First-principles data

AlCdInO4 (Imma, no. 74) by MACE-MPA-0 (machine-learned potential) -> E_form -2.1 eV per atom
Ta2W4Ru (R-3m) by optB88-vdW (remark: doubtful: it includes the strain energy of another functional's geometry) -> E_form -0.1 eV per atom
La4Lu2O9 (P3m1, no. 156) by DFT (PBEsol) -> E_form -3.5 eV per atom
ordered TaV2As0.5P2.5 (Cm, no. 8) by SevenNet-0 (machine-learned potential) -> E_form -0.7 eV per atom